When stannic sulfide (space group Fd-3m, no. 227) is calculated with DFT (PBEsol), the volume is 23 Å³ per atom. We ran MACE-MPA-0 (machine-learned potential) on Pb5S2Se2Te (space group R3m, no. 160) (+1% uniaxial strain along [0001]) (remark: without LO-TO splitting) and found that its highest zone-center phonon is 235 cm⁻¹.